Formula	Space group	Method	Remark	m_h* (harmonic average over directions) [mₑ]
K3B2Nb3O12	P31m	DFT (PBEsol)	doubtful	2.994